First-principles data

monoclinic Mo5Ta (#10); DFT (LDA); lattice constant a 2.712 Å; lattice constant b 4.416 Å; lattice constant c 7.672 Å; density 11.94 g/cm³; mean distance to the nearest neighbour 2.681 Å; β of the conventional cell 90.08 °